DFT results

LaZn2GaAl [Imm2]
functional: HSE
remark: doubtful: it includes the strain energy of another functional's geometry
E<sub>form</sub>: -0.5 eV atom⁻¹

MgSc<sub>4</sub>PdCu<sub>2</sub> [#166]
functional: r²SCAN
atomic volume: 19 Å³/atom

InAl<sub>2</sub>As<sub>3</sub> [#31], (1 0 0) face, 12.3 Å thick
functional: PBEsol+D3
E<sub>vac</sub> − E<sub>CBM</sub>: 4.0 eV

Ag<sub>5</sub>Cu [#38], (0 1 0) face, 7.0 Å thick
functional: r²SCAN
calculated E<sub>g</sub>: 0.0 eV

SrMg<sub>2</sub>AuGa [#107], (1 0 0) face, 4.4 Å thick
functional: optB88-vdW
work function Φ: 3.1 eV

Nb5VW4 [P4/mmm], (101) surface, 6.3 Å film
functional: HISS
electronic density of states near the Fermi level (within about 0.2 eV): 0.683 states/eV per atom

Y3MnAlS7 [P63, #173], As-for-S substitution (site 3 of 3), 1 in 14
functional: r2SCAN+rVV10
remark: not the ground state
total magnetization of the cell: 9 μ_B
largest atomic spin magnetic moment: 4.154 μ_B

Sc<sub>2</sub>AlN<sub>3</sub> [#11]
functional: PET-MAD-S 1.6 (machine-learned potential)
atomic volume: 10 Å³/atom

CaFePN [#129], substitutional sodium impurity at the calcium site, 1-in-8 replacement
functional: GGA-PBEsol
substitution energy: 2.3 eV

CdVO<sub>3</sub> [#62]
functional: r2SCAN+D3(BJ)
calculated E<sub>g</sub>: 0.9 eV

Sn3SiO8 [Immm], neutral Sn vacancy (site 1 of 2), 36-atom cell, from the pure elements
functional: HSE
remark: doubtful: it includes the strain energy of another functional's geometry
E<sub>f</sub>: 13.0 eV

VWMoMn [#216], substitutional niobium impurity at the vanadium site, 1-in-8 replacement
functional: GGA-PBEsol
calculated gap between the highest occupied and lowest unoccupied levels: 0.000 eV

RhPtNiGa [#216]
functional: HSE
remark: doubtful: the cells may be in different spin or electronic states, so their differences needn't come from the stated change
net magnetic moment μ: 0.3 μ_B/atom

Sr<sub>3</sub>ScFe<sub>2</sub>O<sub>9</sub> [#164], substitutional lanthanum impurity at the strontium site (site 2 of 2), 1-in-9 replacement
functional: GAM
remark: doubtful: it includes the strain energy of another functional's geometry
substitution energy: -3.0 eV

Ag<sub>2</sub>PdSn [#187], (11-20) face, 6.0 Å thick
functional: HLE17
remark: doubtful
electronic density of states near the Fermi level (within about 0.2 eV): 0.411 states/eV per atom

Ca<sub>2</sub>SCl<sub>2</sub> [#164]
functional: GAM
electron band mass: 0.76 m0

CoRe<sub>2</sub>O<sub>8</sub> [#164]
functional: r2SCAN+rVV10
unit cell dimension a: 5.681 Å
unit cell dimension c: 5.888 Å
theoretical density: 5.644 g/cm3
average nearest-neighbor distance: 1.761 Å
average spacing between adjacent layers: 5.888 Å
experiment: a = 5.729, c = 6.12 Å (trigonal); CoRe2O8 (phase not stated): density 5.33 g/cm³

orthorhombic gersdorffite (NiAsS), (1 0 0) face, 8.4 Å thick
functional: HSE
remark: doubtful: it includes the strain energy of another functional's geometry
surface formation energy: 0.3 J m-2

Ca8Sb5Te [I-4], Sn substituting for Sb (site 1 of 2), 1 in 10
functional: r²SCAN
substitution energy: 1.6 eV

Na<sub>2</sub>LiIrCl<sub>6</sub> [#146], neutral hydrogen interstitial, 40-atom supercell, elemental reference states
functional: HSE
remark: doubtful: it includes the strain energy of another functional's geometry
E<sub>f</sub>: 1.4 eV

FeAl [#74], (0 0 1) face, 12.3 Å thick
functional: GGA-PBEsol
surface formation energy: 1.9 J m-2

NiCu<sub>4</sub> [#139], (1 0 1) face, 7.4 Å thick
functional: GGA-PBEsol
work function Φ: 4.7 eV

CaYPt<sub>2</sub> [#123], neutral calcium antisite on the yttrium site, 32-atom supercell, elemental reference states
functional: BEEF-vdW
remark: doubtful: it includes the strain energy of another functional's geometry
E<sub>f</sub>: 0.6 eV

TiIrSi [#187]
functional: GGA-PBEsol
elastic stiffness coefficient c<sub>33</sub>: 371.8 GPa
elastic stiffness coefficient c<sub>44</sub>: 74.32 GPa
Voigt-Reuss-Hill Poisson ratio ν<sub>VRH</sub>: 0.321
aggregate compressional wave velocity V<sub>P</sub>: 5.758 km s⁻¹
isotropic aggregate V<sub>S</sub>: 2.954 km s⁻¹
θ<sub>D</sub> from elastic constants: 407.5 K